Computed values

added oxygen atom in amorphous Cu50Ta50, one cell, deepest site, nearby atoms: Ta (2.08, 2.16, 2.20, 2.20, 2.21 Å) by r2SCAN (remark: a most stable site has a host atom moved to another place, and a lower one may have been missed; a learned potential made the glass) => vibrational frequency ν_min of O (lowest of 3 modes, fixed host) 377 cm^-1, middle of the three O normal-mode frequencies in a rigid host 403 cm^-1, ν_max of the three O modes (host fixed) 486 cm^-1
α-cristobalite SiO2(101) surface with 4.9 single silanol groups/nm², reaction O-In(acac)2* + H2O → O-In(OH)(acac)* + Hacac (co-reactant's ligand exchange; following O-H* + In(acac)3 → O-In(acac)2* + Hacac; the grafted In is bonded to one O and one OH of the surface), calculated in a cell of 1.63 square nanometers by transition-state theory on r²SCAN+rVV10 (remark: this method missed its lab check on barriers; a higher saddle may lie on the way; a lower path may exist; the products lie above the transition state) => decadic logarithm of the rate of passage over the barrier (s⁻¹ per empty site) starting from gas at 1 Torr and 200 °C 1.0, decadic logarithm of the rate of passage over the barrier (s⁻¹ per empty site) starting from gas at 1 Torr and 300 °C 1.0, decadic logarithm of the rate of passage over the barrier (s⁻¹ per empty site) starting from gas at 1 Torr and 400 °C 1.1, log_10 k(100 °C) for barrier crossing by the adsorbed reactant (k in s⁻¹) 0.3, log_10 k(200 °C) for barrier crossing by the adsorbed reactant (k in s⁻¹) 2.9, log_10 k(300 °C) for barrier crossing by the adsorbed reactant (k in s⁻¹) 4.6
amorphous oxide with a metal composition of In:Ga:Zn = 5:1:3, H atom (neighbours Zn at 1.62 Å (which has 3 O), In at 2.00 Å (5 O), In at 2.44 Å (5 O); nearest O at 2.58 and 2.67 Å) at an O vacancy holding one H (charge +1; as H on metal; the missing O was bonded to 3 In and 1 Zn; nearest metals Zn at 1.9 Å, In at 2.1 Å, In at 2.2 Å, In at 2.8 Å and Zn at 3.0 Å) by r2SCAN (remark: such values missed their lab check, which had only other elements; a learned potential made the glass) => C_Q(²H) 0.053 MHz, asymmetry ηQ of the quadrupole coupling tensor 0.47
interstitial O near the interface of amorphous HfO2 on amorphous InGaZnO4, 0.7 Å into the amorphous InGaZnO4 from interface 2, bonded to 1 Hf + 1 In + 1 O at charge +1, bonded to 2 Hf + 1 In at charge -2 by HSE06 (remark: one site in one model; this method missed its lab check) => effective correlation energy U_eff at charge state 0 1.32 eV
Co at the Σ7 (321)[-111] symmetric tilt grain boundary in fcc Ir, substituting for Ir, 1.21 solute atoms per nm² by LDA => cobalt solute magnetic moment 1.09 Bohr magnetons
clean Si(001)-2×1, band of the antisymmetric Sn-H stretch of SnH3 bonded to Ge (one mode per cell) at the reacting site after the step SnH4(g) → SnH3* + H* (at neighbouring atoms of two dimers in one row (bare Ge and bare Ge)), 2.4 nm² cell by PBEsol (remark: not checked against measurements; the product may have lower forms; rough, from few k-points) => total in-plane IR intensity per cell (both components added) 200 km/mol
quartz-type GeO2, Ge-site P complexed with a vacancy on the Ge sublattice (P_{Ge}–V_{Ge}), C1-symmetric defect with net charge -1 by PBEsol at r²SCAN's lattice (remark: further local modes may be missing) => d_min(P–O) at the defect 1.474 Å, O–O bond length at the defect 1.457 Å
unsupported 6-cation-layer HfO2 (001) slab cleaved from the tetragonal P42/nmc phase, indexing cell 3.6 Å × 3.6 Å × 5.2 Å, H2O uptake of 4 per 25 Å² per side by r²SCAN+rVV10 (remark: this method missed its lab check; it may have no barrier to the lower form; only metastable) => surface energy per unit area (mean of both faces, relative to the crystal and free H2O at 0 K) -0.90 J/m^2
the first transition state in the aqueous cleavage of the Y-O bond of YF2(H2O)-OY(OH)2(H2O) (a cluster model of Y2O3) by H2O2 (keeping its O-O bond), 3 further explicit waters, etchant at 1 mol/L, a path on which the metal first binds the new group; at this point: Y-O forms by ωB97M-V/SMD//B3LYP-D4 => Y-O Wiberg bond order (bond to the leaving group) 0.46, IAO charge on the central Y atom 1.53 e, IAO charge on the leaving O -0.84 e, WBI of the forming Y–O bond 0.10
CHOH on (CH3)3CN-precovered Mo(110) (2.9 (CH3)3CN/nm²), 1.75 nm² of surface per periodic cell by optB88-vdW//rev-vdW-DF2 (remark: the same calculation in rev-vdW-DF2 missed its lab check on clean surfaces; an adsorbed state may be short-lived; the clean surface's cell may differ in width) => ΔΔE_ads vs. clean surface (positive = weaker binding) 0.19 eV
NbB2 in P6/mmm, hexagonal, Mg hopping between interstitial positions by optB86b-vdW on r²SCAN geometries (remark: not checked against measurements) => migration energy in the (001) plane 2.55 eV, activation energy for migration in three dimensions 2.84 eV, solution energy at the highest saddle point, relative to bulk Mg 11.97 eV, energy of the true interstitial relative to the lowest-energy configuration, in which it occupies a host site 2.39 eV, migration barrier for purely interstitial diffusion, without occupying a host lattice site 0.17 eV
bare Ru(0001) surface, band of the symmetric stretch of H bonded to Ru and Si (mixed with the antisymmetric stretch of H bonded to Ru and Si; 2 modes per cell) at the reacting site before the step SiH2Cl* → SiH2* + Cl* (earlier: SiH2Cl2 dissociates at its bond to Cl), cell covering 1.0 square nanometres by PBEsol (remark: such values missed their lab check in r2SCAN+rVV10; two H had left the Si atom beforehand, which the equation doesn't show) => harmonic band position averaged over modes with intensities as weights 1875 cm^-1
β-Si3N4(0001) covered with NH2 (6.0 nm⁻²) and NH (6.0 nm⁻²), band of the symmetric N-H stretch of weakly hydrogen-bonded NH2 bonded to Si (one mode per cell) at the reacting site after the step N-H* + Hf(NMe2)4 → N-Hf(NMe2)3* + HNMe2, cell covering 1.5 square nanometres by r²SCAN+rVV10 (remark: such values missed their lab check in r2SCAN+rVV10; the product may have lower forms; rough for a hydrogen-bonded group) => anharmonic wavenumber estimated from a Morse potential 3342 cm^-1
SiO2 layer on the (110) surface of silicon, Si atom (bonded to 3 Si at 2.35 to 2.41 Å; 2.1 Å from the defect's centre; 8.7 Å into the Si from the interface) at a Si vacancy (charge -1; spin moment 1 μB; 8.6 Å into the Si from the interface) in a stack by r²SCAN ΔSCF on HSE06 geometries (remark: atoms' shifts narrowly missed their lab check; one small model of the interface; the mean of any spin-split line; the frozen core made Si's shifts 12% too large in test molecules) => defect-induced shift in the Si 2p binding energy of the same atom -1.00 eV
F occupying the oxygen site in amorphous 1:2:1 In-Ga-Zn oxide, site: O, original bonds: O–Zn 1.87 Å, O–Zn 1.91 Å, O–In 1.99 Å by HSE06 (relaxed in HSE06) (remark: a learned potential made the glass; not checked against measurements; one site in one model) => Fermi level, counted upwards from the conduction band minimum, at which the ion takes two electrons and parts into a neutral O vacancy and a distant ion (charge +1) 0.05 eV
Ga(CH3)3 + GeH4 → GaH(CH3)2 + GeH3CH3 (gas-phase ligand exchange) by transition-state theory with Eckart tunneling on ωB97M-V//ωB97X-D3(BJ) (remark: not checked against measurements) => log10 of the bimolecular rate constant in cm³/(molecule·s) at 100 °C (high-pressure limit) -33.4, log10 of the bimolecular rate constant in cm³/(molecule·s) at 200 °C (high-pressure limit) -29.2, log10 of the bimolecular rate constant in cm³/(molecule·s) at 300 °C (high-pressure limit) -26.5, log10 of the bimolecular rate constant in cm³/(molecule·s) at 400 °C (high-pressure limit) -24.5